Task: estimate the r²SCAN result for Li2Th(AsO4)2 (P2_1/c, #14).
Answer: stiffness coefficient c46 -0.6 GPa

Task: estimate the r2SCAN+rVV10 result for BiMgInCl6 (P-31c, #163).
Answer: stiffness coefficient c11 40.1 GPa, stiffness coefficient c12 26.6 GPa, stiffness coefficient c13 15.6 GPa, stiffness coefficient c33 16.6 GPa, stiffness coefficient c44 8.1 GPa and stiffness coefficient c15 4.3 GPa